[PBEsol+DMFT] RhCaO [P4_2/mmc], with the lattice vectors of CaRhN: largest long-lived d-shell local moment in the paramagnetic state = 0.282 μ_B, maximum instantaneous local moment of a d shell = 1.199 μ_B, quasiparticle mass enhancement 1/Z = 1.356
[PBEsol+DMFT] HfZr3Co4 [Pmmm]: largest long-lived d-shell local moment in the paramagnetic state = 0.486 μ_B, maximum instantaneous local moment of a d shell = 1.491 μ_B, quasiparticle mass enhancement 1/Z = 1.622
[PBEsol+DMFT] Ni2Co3CuTa2 [Cmmm]: largest long-lived d-shell local moment in the paramagnetic state = 0.017 μ_B, maximum instantaneous local moment of a d shell = 1.423 μ_B, quasiparticle mass enhancement 1/Z = 1.141
[PBEsol+DMFT] CrZr4C2N3 [I4mm] (remark: not the ground state): largest long-lived d-shell local moment in the paramagnetic state = 2.192 μ_B, maximum instantaneous local moment of a d shell = 2.705 μ_B
[PBEsol+DMFT] GaCoRuTa [F-43m]: largest long-lived d-shell local moment in the paramagnetic state = 0.558 μ_B, maximum instantaneous local moment of a d shell = 1.485 μ_B, quasiparticle mass enhancement 1/Z = 1.739
[PBEsol+DMFT] GaNiPtRh [F-43m], ε_biax = +1.5% in the (110) plane: largest long-lived d-shell local moment in the paramagnetic state = 0.661 μ_B, maximum instantaneous local moment of a d shell = 1.181 μ_B, quasiparticle mass enhancement 1/Z = 2.242
[PBEsol+DMFT] FeGeO2 [P4/nmm], with the lattice vectors of SnGeO2: largest long-lived d-shell local moment in the paramagnetic state = 3.818 μ_B, maximum instantaneous local moment of a d shell = 3.850 μ_B
[PBEsol+DMFT] Ni2CrMg5O8 [P4/mmm]: largest long-lived d-shell local moment in the paramagnetic state = 3.855 μ_B, maximum instantaneous local moment of a d shell = 3.921 μ_B
[PBEsol+DMFT] C15 NbCr2 [Fd-3m], -1% uniaxial strain along [110]: largest long-lived d-shell local moment in the paramagnetic state = 0.240 μ_B, maximum instantaneous local moment of a d shell = 2.003 μ_B, quasiparticle mass enhancement 1/Z = 1.258
[PBEsol+DMFT] Ba3Ni2O6 [I4/mmm], -2.4% biaxial strain in the (100) plane, other dimensions held: largest long-lived d-shell local moment in the paramagnetic state = 0.880 μ_B, maximum instantaneous local moment of a d shell = 1.450 μ_B, quasiparticle mass enhancement 1/Z = 2.740
[PBEsol+DMFT] Co9Fe7 [I4/mmm]: largest long-lived d-shell local moment in the paramagnetic state = 1.759 μ_B, maximum instantaneous local moment of a d shell = 2.362 μ_B, quasiparticle mass enhancement 1/Z = 3.150
[PBEsol+DMFT] CsVAs2Se7 [C2]: largest long-lived d-shell local moment in the paramagnetic state = 0.670 μ_B, maximum instantaneous local moment of a d shell = 1.923 μ_B
[PBEsol+DMFT] Ni3Pt2V3Mn2 [P4/mmm]: largest long-lived d-shell local moment in the paramagnetic state = 3.435 μ_B, maximum instantaneous local moment of a d shell = 3.622 μ_B
[PBEsol+DMFT] In3PtRh2Y3 [P-62m]: largest long-lived d-shell local moment in the paramagnetic state = 0.040 μ_B, maximum instantaneous local moment of a d shell = 1.165 μ_B, quasiparticle mass enhancement 1/Z = 1.023
[PBEsol+DMFT] WVCr2N4 [P3m1]: largest long-lived d-shell local moment in the paramagnetic state = 0.275 μ_B, maximum instantaneous local moment of a d shell = 1.921 μ_B, quasiparticle mass enhancement 1/Z = 1.239
[PBEsol+DMFT] ZnIr3Mn2 [P4/mmm] (remark: not the ground state): largest long-lived d-shell local moment in the paramagnetic state = 1.242 μ_B, maximum instantaneous local moment of a d shell = 2.378 μ_B, quasiparticle mass enhancement 1/Z = 2.200
[PBEsol+DMFT] PtPdSi2S6 [Cm]: largest long-lived d-shell local moment in the paramagnetic state = 0.019 μ_B, maximum instantaneous local moment of a d shell = 0.815 μ_B
[PBEsol+DMFT] PtMnSe4 [C2/m]: largest long-lived d-shell local moment in the paramagnetic state = 3.563 μ_B, maximum instantaneous local moment of a d shell = 3.756 μ_B
[PBEsol+DMFT] Pd2SnSb [Amm2]: largest long-lived d-shell local moment in the paramagnetic state = 0.024 μ_B, maximum instantaneous local moment of a d shell = 0.704 μ_B, quasiparticle mass enhancement 1/Z = 1.013
[PBEsol+DMFT] SrCaIrRh3 [R3m], +3% biaxial strain in the (11-20) plane, other dimensions held: largest long-lived d-shell local moment in the paramagnetic state = 0.151 μ_B, maximum instantaneous local moment of a d shell = 1.190 μ_B, quasiparticle mass enhancement 1/Z = 1.190
[PBEsol+DMFT] IrV7 [I4/mmm]: largest long-lived d-shell local moment in the paramagnetic state = 0.286 μ_B, maximum instantaneous local moment of a d shell = 1.899 μ_B, quasiparticle mass enhancement 1/Z = 1.268
[PBEsol+DMFT] NiZr2SbP [P6_3/mmc], ε_biax = +1.2% in the (0001) plane: largest long-lived d-shell local moment in the paramagnetic state = 0.028 μ_B, maximum instantaneous local moment of a d shell = 0.985 μ_B, quasiparticle mass enhancement 1/Z = 1.035
[PBEsol+DMFT] Sc4CoCu3 [P4/mmm], -2.4% biaxial strain in the (001) plane: largest long-lived d-shell local moment in the paramagnetic state = 0.259 μ_B, maximum instantaneous local moment of a d shell = 1.411 μ_B, quasiparticle mass enhancement 1/Z = 1.171
[PBEsol+DMFT] Au4Cr [C2/m]: largest long-lived d-shell local moment in the paramagnetic state = 4.327 μ_B, maximum instantaneous local moment of a d shell = 4.413 μ_B